DFT-PBEsol predicts that CuInAl<sub>3</sub>GaO<sub>8</sub> (space group R3m, No. 160) has a formation energy per atom of -2.27 eV atom⁻¹. DFT-PBEsol predicts that Cs2LuAgBr6 (space group Fm-3m) has a formation energy per atom of -1.69 eV atom⁻¹. AM05 predicts that CaAu<sub>2</sub>In<sub>2</sub> (space group I4/mmm, No. 139) (remark: doubtful: it includes the strain energy of another functional's geometry) has a formation energy per atom of -0.42 eV atom⁻¹. r2SCAN+rVV10 gives HfSi<sub>6</sub>C<sub>2</sub>Ge<sub>5</sub> (space group R3m, No. 160) a formation energy per atom of 0.14 eV atom⁻¹. PET-OMat-S (machine-learned potential) gives V<sub>3</sub>AuCu (space group I4mm, No. 107) a formation energy per atom of -0.05 eV atom⁻¹. MACE-MPA-0 (machine-learned potential) predicts that Ba<sub>5</sub>Sb<sub>2</sub>OSe (space group P4/mmm, No. 123) has a formation energy per atom of -1.60 eV atom⁻¹. MACE-MPA-0 (machine-learned potential) predicts that Sn5Ge2Pb3 (space group Imm2) has a formation energy per atom of 0.14 eV atom⁻¹. DFT-PBEsol gives CaTlInCl<sub>4</sub> (space group Cm, No. 8) a formation energy per atom of -1.56 eV atom⁻¹. DFT-r2SCAN gives ordered Mg<sub>0.4</sub>Cd<sub>0.2</sub>Zn<sub>0.4</sub>Se (space group Imm2, No. 44) a formation energy per atom of -1.06 eV atom⁻¹. DFT-r2SCAN predicts that Sc<sub>2</sub>LaBiO<sub>6</sub> (space group Cc, No. 9) has a formation energy per atom of -3.18 eV atom⁻¹. DFT-r2SCAN predicts that Cs<sub>2</sub>AgAuTe<sub>2</sub> (space group P-6m2, No. 187) has a formation energy per atom of -0.79 eV atom⁻¹. DFT (LDA) gives GaSb<sub>3</sub>Se<sub>3</sub>Te<sub>3</sub> (space group Pm, No. 6) (remark: doubtful: it includes the strain energy of another functional's geometry) a formation energy per atom of -0.17 eV atom⁻¹.